Simulation summary

We ran ωB97X-D3(BJ) on the first-order saddle point on the gas-phase protolysis pathway from Ti(CH3O)2I2 + CH3OH to Ti(CH3O)3I + HI (on the singlet potential energy surface) and found that its magnitude of the imaginary vibrational frequency is 636 1/cm and its Hirshfeld group charge Q of the atoms originating from the first reactant is -0.06 e.